Calculated properties

* a-SiO2 with a surface OH coverage of 4.1 per nm², reaction CH3O3S* + H2O → MeSO3H + OH* at a full inhibitor layer of methanesulfonic acid (bound by MeSO3H + OH* → CH3SO3* + H2O; 3.4 per nm²), 1.45 nm² supercell, gas pressure 10 Pa: transition-state theory on r2SCAN+rVV10 (remark: this method missed its lab check on layers' densities and losses; one patch of a glass that a learned potential made; the loss may only thin the layer; the slab has a lower form) log10 of the net rate per site in s⁻¹, ignoring competing reactions (150 °C) -3.7, log10 of the net rate per site in s⁻¹, ignoring competing reactions (250 °C) -3.1, log10 of the net rate per site in s⁻¹, ignoring competing reactions (350 °C) -2.6, log10 of the net rate per site in s⁻¹, ignoring competing reactions (450 °C) -2.2